Simulation summary

[PBEsol (partly with r2SCAN force constants) + T-matrix and Boltzmann transport] Ge, interstitial F, charge -1, no free-carrier scattering, 1e20 defects/cm³ (remark: the same calculation in r2SCAN missed its lab check on dopants that give free carriers; the host's gap nearly or wholly closes in this functional): mode-averaged phonon-defect scattering rate at ν = 0.5 THz = 0.0089 ns⁻¹, mode-averaged phonon-defect scattering rate at ν = 1 THz = 0.21 ns⁻¹, mode-averaged phonon-defect scattering rate at ν = 1.5 THz = 9.5 ns⁻¹, mode-averaged phonon-defect scattering rate at ν = 2 THz = 54 ns⁻¹, mode-averaged phonon-defect scattering rate at ν = 3 THz = 30 ns⁻¹, mode-averaged phonon-defect scattering rate at ν = 4 THz = 4.5 ns⁻¹
[HSE06 (partly with r2SCAN force constants) + T-matrix and Boltzmann transport] 3C-SiC (space group F-43m), P on the C site, charge +1, no free-carrier scattering, 1e20 defects/cm³ (remark: the same calculation in r2SCAN missed its lab check on dopants that give free carriers; the defect's scattering is probably a little low): mode-averaged phonon-defect scattering rate at ν = 2 THz = 0.061 ns⁻¹, mode-averaged phonon-defect scattering rate at ν = 3 THz = 0.37 ns⁻¹, mode-averaged phonon-defect scattering rate at ν = 4 THz = 1.5 ns⁻¹, mode-averaged phonon-defect scattering rate at ν = 6 THz = 23 ns⁻¹, mode-averaged phonon-defect scattering rate at ν = 8 THz = 140 ns⁻¹, mode-averaged phonon-defect scattering rate at ν = 12 THz = 62 ns⁻¹
[HSE06 (partly with r2SCAN force constants) + T-matrix and Boltzmann transport] InAs, Sn on the In site, charge +1, no free-carrier scattering, 1e20 defects/cm³ (remark: the same calculation in r2SCAN missed its lab check on dopants that give free carriers; the defect's scattering is probably a little low): mode-averaged phonon-defect scattering rate at ν = 0.5 THz = 0.0047 ns⁻¹, mode-averaged phonon-defect scattering rate at ν = 1 THz = 0.13 ns⁻¹, mode-averaged phonon-defect scattering rate at ν = 1.5 THz = 4.3 ns⁻¹, mode-averaged phonon-defect scattering rate at ν = 2 THz = 12 ns⁻¹
[r2SCAN + T-matrix and Boltzmann transport] wurtzite ZnO (space group P63mc), Se on O's site, neutral, 1e20 defects/cm³ (remark: this method missed its lab check; the longest shear waves are probably too slow): mode-averaged phonon-defect scattering rate at ν = 0.5 THz = 0.031 ns⁻¹, mode-averaged phonon-defect scattering rate at ν = 1 THz = 0.71 ns⁻¹
[PBEsol (partly with r2SCAN force constants) + T-matrix and Boltzmann transport] rutile SnO2, Sb on the Sn site, charge +1, no free-carrier scattering, 1e20 defects/cm³ (remark: the same calculation in r2SCAN missed its lab check on dopants that give free carriers; the defect's scattering is probably a little low): mode-averaged phonon-defect scattering rate at ν = 1.5 THz = 0.075 ns⁻¹, mode-averaged phonon-defect scattering rate at ν = 2 THz = 0.31 ns⁻¹, mode-averaged phonon-defect scattering rate at ν = 3 THz = 4.9 ns⁻¹, mode-averaged phonon-defect scattering rate at ν = 4 THz = 7.0 ns⁻¹, mode-averaged phonon-defect scattering rate at ν = 6 THz = 17 ns⁻¹, mode-averaged phonon-defect scattering rate at ν = 8 THz = 30 ns⁻¹
[PBEsol (partly with r2SCAN force constants) + T-matrix and Boltzmann transport] Si, interstitial Ni, neutral, 1e20 defects/cm³ (remark: the same calculation in r2SCAN missed its lab check; rough, as an atom is too loosely held to be harmonic): mode-averaged phonon-defect scattering rate at ν = 1 THz = 0.27 ns⁻¹, mode-averaged phonon-defect scattering rate at ν = 1.5 THz = 60 ns⁻¹, mode-averaged phonon-defect scattering rate at ν = 2 THz = 8.4 ns⁻¹, mode-averaged phonon-defect scattering rate at ν = 3 THz = 110 ns⁻¹, mode-averaged phonon-defect scattering rate at ν = 4 THz = 86 ns⁻¹, mode-averaged phonon-defect scattering rate at ν = 6 THz = 120 ns⁻¹
[PBEsol (partly with r2SCAN force constants) + T-matrix and Boltzmann transport] bixbyite In2O3 (space group Ia-3), N on O's site, neutral, 1 unpaired electron, 1e20 defects/cm³ (remark: the same calculation in r2SCAN missed its lab check; leaves out scattering by the defect's spin or reorientation): mode-averaged phonon-defect scattering rate at ν = 0.5 THz = 0.025 ns⁻¹, mode-averaged phonon-defect scattering rate at ν = 1 THz = 0.43 ns⁻¹, mode-averaged phonon-defect scattering rate at ν = 1.5 THz = 2.5 ns⁻¹, mode-averaged phonon-defect scattering rate at ν = 2 THz = 9.7 ns⁻¹, mode-averaged phonon-defect scattering rate at ν = 3 THz = 19 ns⁻¹, mode-averaged phonon-defect scattering rate at ν = 4 THz = 17 ns⁻¹
[PBEsol (partly with r2SCAN force constants) + T-matrix and Boltzmann transport] AlAs, Si on the Al site, charge +1, no free-carrier scattering, 1e20 defects/cm³ (remark: the same calculation in r2SCAN missed its lab check on dopants that give free carriers; the defect's scattering is probably a little low): mode-averaged phonon-defect scattering rate at ν = 0.5 THz = 0.0023 ns⁻¹, mode-averaged phonon-defect scattering rate at ν = 1 THz = 0.045 ns⁻¹, mode-averaged phonon-defect scattering rate at ν = 1.5 THz = 0.36 ns⁻¹, mode-averaged phonon-defect scattering rate at ν = 2 THz = 3.6 ns⁻¹, mode-averaged phonon-defect scattering rate at ν = 3 THz = 27 ns⁻¹, mode-averaged phonon-defect scattering rate at ν = 4 THz = 41 ns⁻¹
[r2SCAN + T-matrix and Boltzmann transport] c-BAs, interstitial Ta, charge +1, no free-carrier scattering, 1e20 defects/cm³ (remark: this method missed its lab check on dopants that give free carriers): mode-averaged phonon-defect scattering rate at ν = 1.5 THz = 8.5 ns⁻¹, mode-averaged phonon-defect scattering rate at ν = 2 THz = 47 ns⁻¹, mode-averaged phonon-defect scattering rate at ν = 3 THz = 300 ns⁻¹, mode-averaged phonon-defect scattering rate at ν = 4 THz = 180 ns⁻¹, mode-averaged phonon-defect scattering rate at ν = 6 THz = 140 ns⁻¹, mode-averaged phonon-defect scattering rate at ν = 8 THz = 120 ns⁻¹
[HSE06 (partly with r2SCAN force constants) + T-matrix and Boltzmann transport] zinc-blende GeSi, Fe on the Ge site, ordered model, charge -1, 1 unpaired electron, no free-carrier scattering, 1e20 defects/cm³ (remark: the same calculation in r2SCAN missed its lab check on dopants that give free carriers; leaves out scattering by the defect's spin or reorientation; rough, as its electronic state depends on the k-points; the real, disordered material conducts heat much less well): mode-averaged phonon-defect scattering rate at ν = 0.5 THz = 0.78 ns⁻¹, mode-averaged phonon-defect scattering rate at ν = 1 THz = 38 ns⁻¹, mode-averaged phonon-defect scattering rate at ν = 1.5 THz = 480 ns⁻¹, mode-averaged phonon-defect scattering rate at ν = 2 THz = 82 ns⁻¹, mode-averaged phonon-defect scattering rate at ν = 3 THz = 66 ns⁻¹, mode-averaged phonon-defect scattering rate at ν = 4 THz = 62 ns⁻¹
[PBEsol (partly with r2SCAN force constants) + T-matrix and Boltzmann transport] corundum (Al2O3), Sc on the Al site, neutral, 1e20 defects/cm³ (remark: the same calculation in r2SCAN missed its lab check): mode-averaged phonon-defect scattering rate at ν = 2 THz = 0.21 ns⁻¹, mode-averaged phonon-defect scattering rate at ν = 3 THz = 1.3 ns⁻¹, mode-averaged phonon-defect scattering rate at ν = 4 THz = 6.0 ns⁻¹, mode-averaged phonon-defect scattering rate at ν = 6 THz = 130 ns⁻¹, mode-averaged phonon-defect scattering rate at ν = 8 THz = 91 ns⁻¹, mode-averaged phonon-defect scattering rate at ν = 12 THz = 74 ns⁻¹
[HSE06 (partly with r2SCAN force constants) + T-matrix and Boltzmann transport] β-Ga2O3, As on the Ga site, octahedral Ga site, neutral, 1e20 defects/cm³ (remark: the same calculation in r2SCAN missed its lab check): mode-averaged phonon-defect scattering rate at ν = 1.5 THz = 0.86 ns⁻¹, mode-averaged phonon-defect scattering rate at ν = 2 THz = 4.3 ns⁻¹, mode-averaged phonon-defect scattering rate at ν = 3 THz = 42 ns⁻¹, mode-averaged phonon-defect scattering rate at ν = 4 THz = 61 ns⁻¹, mode-averaged phonon-defect scattering rate at ν = 6 THz = 57 ns⁻¹
[PBEsol (partly with r2SCAN force constants) + T-matrix and Boltzmann transport] zinc-blende AlP (space group F-43m), B on the Al site, neutral, 1e20 defects/cm³ (remark: the same calculation in r2SCAN missed its lab check): mode-averaged phonon-defect scattering rate at ν = 1 THz = 0.080 ns⁻¹, mode-averaged phonon-defect scattering rate at ν = 1.5 THz = 0.48 ns⁻¹, mode-averaged phonon-defect scattering rate at ν = 2 THz = 2.0 ns⁻¹, mode-averaged phonon-defect scattering rate at ν = 3 THz = 21 ns⁻¹, mode-averaged phonon-defect scattering rate at ν = 4 THz = 73 ns⁻¹, mode-averaged phonon-defect scattering rate at ν = 6 THz = 130 ns⁻¹
[HSE06 (partly with r2SCAN force constants) + T-matrix and Boltzmann transport] rutile GeO2, Cl on the O site, charge +1, no free-carrier scattering, 1e20 defects/cm³ (remark: the same calculation in r2SCAN missed its lab check on dopants that give free carriers; the defect's scattering is probably a little low; rough, as an atom is too loosely held to be harmonic): mode-averaged phonon-defect scattering rate at ν = 1.5 THz = 6.6 ns⁻¹, mode-averaged phonon-defect scattering rate at ν = 2 THz = 200 ns⁻¹, mode-averaged phonon-defect scattering rate at ν = 3 THz = 6.2 ns⁻¹, mode-averaged phonon-defect scattering rate at ν = 4 THz = 17 ns⁻¹, mode-averaged phonon-defect scattering rate at ν = 6 THz = 57 ns⁻¹, mode-averaged phonon-defect scattering rate at ν = 8 THz = 50 ns⁻¹
[PBEsol (partly with r2SCAN force constants) + T-matrix and Boltzmann transport] β-Si3N4, In on the Si site, charge -3, In relaxed off the site, like an interstitial beside a vacancy, no free-carrier scattering, 1e20 defects/cm³ (remark: the same calculation in r2SCAN missed its lab check on dopants that give free carriers; the defect's scattering is probably a little low; this method makes the pure crystal's conductivity far too high): mode-averaged phonon-defect scattering rate at ν = 2 THz = 7.8 ns⁻¹, mode-averaged phonon-defect scattering rate at ν = 3 THz = 180 ns⁻¹, mode-averaged phonon-defect scattering rate at ν = 4 THz = 85 ns⁻¹, mode-averaged phonon-defect scattering rate at ν = 6 THz = 180 ns⁻¹, mode-averaged phonon-defect scattering rate at ν = 8 THz = 240 ns⁻¹, mode-averaged phonon-defect scattering rate at ν = 12 THz = 210 ns⁻¹
[HSE06 (partly with r2SCAN force constants) + T-matrix and Boltzmann transport] GaP, vanadium on the Ga site, neutral, 2 unpaired electrons, 1e20 defects/cm³ (remark: the same calculation in r2SCAN missed its lab check; leaves out scattering by the defect's spin or reorientation; from a small supercell, whose images affect the defect strongly): mode-averaged phonon-defect scattering rate at ν = 0.5 THz = 0.0088 ns⁻¹, mode-averaged phonon-defect scattering rate at ν = 1 THz = 0.16 ns⁻¹, mode-averaged phonon-defect scattering rate at ν = 1.5 THz = 0.96 ns⁻¹, mode-averaged phonon-defect scattering rate at ν = 2 THz = 3.9 ns⁻¹, mode-averaged phonon-defect scattering rate at ν = 3 THz = 20 ns⁻¹
[PBEsol (partly with r2SCAN force constants) + T-matrix and Boltzmann transport] GaAs, F on the As site, charge +2, F relaxed off the site, no free-carrier scattering, 1e20 defects/cm³ (remark: the same calculation in r2SCAN missed its lab check on dopants that give free carriers; the defect's scattering is probably a little low): mode-averaged phonon-defect scattering rate at ν = 0.5 THz = 0.26 ns⁻¹, mode-averaged phonon-defect scattering rate at ν = 1 THz = 6.2 ns⁻¹, mode-averaged phonon-defect scattering rate at ν = 1.5 THz = 56 ns⁻¹, mode-averaged phonon-defect scattering rate at ν = 2 THz = 79 ns⁻¹, mode-averaged phonon-defect scattering rate at ν = 3 THz = 81 ns⁻¹, mode-averaged phonon-defect scattering rate at ν = 4 THz = 72 ns⁻¹
[r2SCAN + T-matrix and Boltzmann transport] GaN, Ti on the Ga site, charge +1, no free-carrier scattering, 1e20 defects/cm³ (remark: this method missed its lab check on dopants that give free carriers; the defect's scattering is probably a little low): mode-averaged phonon-defect scattering rate at ν = 1 THz = 0.028 ns⁻¹, mode-averaged phonon-defect scattering rate at ν = 1.5 THz = 0.14 ns⁻¹, mode-averaged phonon-defect scattering rate at ν = 2 THz = 0.43 ns⁻¹, mode-averaged phonon-defect scattering rate at ν = 3 THz = 1.9 ns⁻¹, mode-averaged phonon-defect scattering rate at ν = 4 THz = 5.0 ns⁻¹, mode-averaged phonon-defect scattering rate at ν = 6 THz = 26 ns⁻¹
[PBEsol (partly with r2SCAN force constants) + T-matrix and Boltzmann transport] zinc-blende BN, Ge on the B site, charge +1, no free-carrier scattering, 1e20 defects/cm³ (remark: the same calculation in r2SCAN missed its lab check on dopants that give free carriers; the defect's scattering is probably a little low; from a small supercell, whose images affect the defect strongly): mode-averaged phonon-defect scattering rate at ν = 3 THz = 0.83 ns⁻¹, mode-averaged phonon-defect scattering rate at ν = 4 THz = 3.6 ns⁻¹, mode-averaged phonon-defect scattering rate at ν = 6 THz = 71 ns⁻¹, mode-averaged phonon-defect scattering rate at ν = 8 THz = 550 ns⁻¹, mode-averaged phonon-defect scattering rate at ν = 12 THz = 83 ns⁻¹, mode-averaged phonon-defect scattering rate at ν = 16 THz = 87 ns⁻¹
[HSE06 (partly with r2SCAN force constants) + T-matrix and Boltzmann transport] AlN, Y on the Al site, neutral, 1e20 defects/cm³ (remark: the same calculation in r2SCAN missed its lab check): mode-averaged phonon-defect scattering rate at ν = 2 THz = 2.6 ns⁻¹, mode-averaged phonon-defect scattering rate at ν = 3 THz = 50 ns⁻¹, mode-averaged phonon-defect scattering rate at ν = 4 THz = 480 ns⁻¹, mode-averaged phonon-defect scattering rate at ν = 6 THz = 100 ns⁻¹, mode-averaged phonon-defect scattering rate at ν = 8 THz = 93 ns⁻¹, mode-averaged phonon-defect scattering rate at ν = 12 THz = 70 ns⁻¹
[r2SCAN + T-matrix and Boltzmann transport] ZnInGaO4 (space group R3m), B on the Zn site, ordered model, charge +1, no free-carrier scattering, 1e20 defects/cm³ (remark: this method missed its lab check on dopants that give free carriers; the defect's scattering is probably a little low; the real, disordered material conducts heat much less well): mode-averaged phonon-defect scattering rate at ν = 0.5 THz = 0.025 ns⁻¹, mode-averaged phonon-defect scattering rate at ν = 1 THz = 0.47 ns⁻¹, mode-averaged phonon-defect scattering rate at ν = 1.5 THz = 3.6 ns⁻¹, mode-averaged phonon-defect scattering rate at ν = 2 THz = 33 ns⁻¹, mode-averaged phonon-defect scattering rate at ν = 3 THz = 77 ns⁻¹, mode-averaged phonon-defect scattering rate at ν = 4 THz = 100 ns⁻¹
[PBEsol (partly with r2SCAN force constants) + T-matrix and Boltzmann transport] c-BP, Zr on the B site, charge +1, Zr relaxed off the site, no free-carrier scattering, 1e20 defects/cm³ (remark: the same calculation in r2SCAN missed its lab check on dopants that give free carriers; from a small supercell, whose images affect the defect strongly): mode-averaged phonon-defect scattering rate at ν = 1.5 THz = 0.51 ns⁻¹, mode-averaged phonon-defect scattering rate at ν = 2 THz = 2.0 ns⁻¹, mode-averaged phonon-defect scattering rate at ν = 3 THz = 27 ns⁻¹, mode-averaged phonon-defect scattering rate at ν = 4 THz = 540 ns⁻¹, mode-averaged phonon-defect scattering rate at ν = 6 THz = 150 ns⁻¹, mode-averaged phonon-defect scattering rate at ν = 8 THz = 160 ns⁻¹
[PBEsol (partly with r2SCAN force constants) + T-matrix and Boltzmann transport] InP, Re on the In site, neutral, 1e20 defects/cm³ (remark: the same calculation in r2SCAN missed its lab check; from a small supercell, whose images affect the defect strongly): mode-averaged phonon-defect scattering rate at ν = 0.5 THz = 0.023 ns⁻¹, mode-averaged phonon-defect scattering rate at ν = 1 THz = 0.59 ns⁻¹, mode-averaged phonon-defect scattering rate at ν = 1.5 THz = 19 ns⁻¹, mode-averaged phonon-defect scattering rate at ν = 2 THz = 49 ns⁻¹, mode-averaged phonon-defect scattering rate at ν = 3 THz = 4.6 ns⁻¹
[HSE06 (partly with r2SCAN force constants) + T-matrix and Boltzmann transport] C (space group Fd-3m), substitutional Al, charge +1, 2 unpaired electrons, no free-carrier scattering, 1e20 defects/cm³ (remark: the same calculation in r2SCAN missed its lab check on dopants that give free carriers; leaves out scattering by the defect's spin or reorientation; rough, as its spin state depends on the k-points): mode-averaged phonon-defect scattering rate at ν = 4 THz = 0.61 ns⁻¹, mode-averaged phonon-defect scattering rate at ν = 6 THz = 3.8 ns⁻¹, mode-averaged phonon-defect scattering rate at ν = 8 THz = 23 ns⁻¹, mode-averaged phonon-defect scattering rate at ν = 12 THz = 250 ns⁻¹, mode-averaged phonon-defect scattering rate at ν = 16 THz = 160 ns⁻¹, mode-averaged phonon-defect scattering rate at ν = 24 THz = 120 ns⁻¹
[HSE06 (partly with r2SCAN force constants) + T-matrix and Boltzmann transport] monoclinic HfO2, Ta on the Hf site, charge +1, no free-carrier scattering, 1e20 defects/cm³ (remark: the same calculation in r2SCAN missed its lab check on dopants that give free carriers; the defect's scattering is probably a little low; the change in the bonds probably reaches beyond the atoms calculated; the host's anharmonic force constants fit less well than usual): mode-averaged phonon-defect scattering rate at ν = 1.5 THz = 0.18 ns⁻¹, mode-averaged phonon-defect scattering rate at ν = 2 THz = 0.67 ns⁻¹, mode-averaged phonon-defect scattering rate at ν = 3 THz = 5.0 ns⁻¹, mode-averaged phonon-defect scattering rate at ν = 4 THz = 11 ns⁻¹, mode-averaged phonon-defect scattering rate at ν = 6 THz = 15 ns⁻¹, mode-averaged phonon-defect scattering rate at ν = 8 THz = 31 ns⁻¹